| Formula | Symmetry | System | Theory | Remark | Result |
|---|---|---|---|---|---|
| rutile TiO2 | P42/mnm | Mg_Ti center, spin magnetic moments of 0 and 1 μB in charge states 0 and -1, respectively, metastable in charge state -1 | HSE | the same atoms are lower as another defect; one charge is never the lowest (negative U); depends on the cell's size | acceptor ionization energy (-/0) 3.00 eV; (-/0) charge transition level below the CBM 0.42 eV |
| Si-I | - | Au_Si-Se_Si associate, net spin moment: 2 μB for charge +1, 1 μB for charge 0 | DD-r²SCAN | the spin is unsure | (0/+) charge transition level above the VBM 0.51 eV; donor ionization energy (0/+) 0.64 eV |
| GeAsSe | Pnna | B_Se center | HSE | a charge may not be stable | (0/+) charge transition level above the VBM 1.19 eV; donor ionization energy (0/+) 1.10 eV |
| monoclinic ZrO2 | P21/c | Si on Zr's site next to Si on Zr's site, in its lowest form at each charge | HSE | not checked against measurements | (0/+) charge transition level above the VBM 0.92 eV; dε(+1/0)/dP, referenced to the VBM -5 meV/GPa; shift per unit pressure of the (+1/0) trap depth measured from the conduction band edge, E_C − E_T 2 meV/GPa |
| gallium aluminum nitride GaAl7N8 | Cm | Ba_Al center, ordered-alloy cell, site 2a, N coordination number 4, mean interatomic distance to these N atoms 1.90 Å | DD-RSH-CAM | a lower state may be missing; this method missed its lab check | acceptor ionization energy (-/0) 2.23 eV; (-/0) charge transition level below the CBM 3.76 eV |
| single hydrogen atom adsorbed on a suspended TiS3 monolayer | - | - | r²SCAN+rVV10 | a carrier spreads over the cell; the same atoms are lower as another defect; such values missed their lab check | acceptor ionization energy (-/0) 0.68 eV; (-/0) charge transition level below the CBM -0.16 eV; ε(0/-1) vs. vacuum -4.91 eV |
| zinc-blende AlAs | F-43m | Re_Al center | DD-RSH-CAM | spin-orbit coupling matters here, and is left out; less sure for a partly filled d or f shell | (+/2+) charge transition level above the VBM 0.30 eV; (+/2+) charge transition level below the CBM 1.93 eV; (0/+) charge transition level above the VBM 0.79 eV; donor ionization energy (0/+) 1.44 eV; acceptor ionization energy (-/0) 2.05 eV; (-/0) charge transition level below the CBM 0.19 eV |
| 3R-MoS2 | R3m | Au on Mo's site | r²SCAN+rVV10 with HSE06 band edges | spin-orbit coupling matters here, and is left out; less sure for a partly filled d or f shell | (0/+) charge transition level above the VBM 0.18 eV; donor ionization energy (0/+) 1.24 eV; acceptor ionization energy (-/0) 0.64 eV; (-/0) charge transition level below the CBM 0.79 eV |